Computed values

Crystal	Symmetry	Case	Theory	Remark	Result
Ir3Ga2Al	P4/mmm	-	AM05	-	N(E) within ~0.2 eV of E_F 0.392 states/eV per atom
Sn3S5Se	Cm	-	rVV10	without LO-TO splitting	maximum zone-center phonon frequency (no LO-TO splitting) 304 1/cm
Pb2HgSSe2	P3m1	cell parameters taken from Cd2HgSSe2	DFT (r2SCAN)	doubtful: a control may not isolate what it is meant to, or may not be quite as described; without LO-TO splitting	maximum zone-center phonon frequency (no LO-TO splitting) 245 1/cm
Ta2ZrTiN4	Cmmm	-	PBEsol+DMFT	-	computed bandgap 0.00 eV
ordered TaGe0.5Si1.5	P4/nmm	cell parameters taken from W2GeSi3	AM05	-	N(E) within ~0.4 eV of E_F 0.273 states/eV per atom
GaAl6As7	I-4m2	-	DFT (r2SCAN)	-	density ρ 3.921 g/cm^3; ⟨d_NN⟩ 2.458 Å; a-axis lattice constant 4.017 Å; cell parameter along the c axis 39.68 Å; mean As-site bond distance (CN = 4) 2.458 Å
2H-SnS2	P-3m1	ε_biax = -3% in the (0001) plane	rev-vdW-DF2	-	strain energy per atom 20.11 meV per atom; average of the two in-plane principal stresses (tension taken as positive) -4.829 GPa
TaMoPt2	Pmmm	-	DFT (r2SCAN)	-	formation enthalpy -0.51 eV atom⁻¹
Zr6Ti4AgAu	I4/mmm	-	DFT-PBEsol	-	average volume per atom 19.4 A^3/atom
CuCNTe	P6_3mc	-	vdW-DF2	-	direction-averaged hole mass m_h (harmonic mean) 0.398 mₑ
K2HfBrI5	I4mm	-	TASK	doubtful	conduction-band effective mass 1.28 mₑ
Ag2CdGeTe3Se	Cm	-	MACE-MPA-0 (machine-learned potential)	-	arithmetic mean of the Voigt and Reuss shear moduli 10.99 GPa; Young's modulus (Voigt–Reuss–Hill average) 29.89 GPa; maximum zone-centre phonon frequency ω_max of the modelled cell 200.7 1/cm; enthalpy of mixing ΔH_mix from the I-42m end members Ag2CdGeTe4 and Ag2CdGeSe4 0.485 meV per atom; Hill-averaged Poisson ratio 0.359; speed of sound (longitudinal, polycrystalline) 2.986 km/s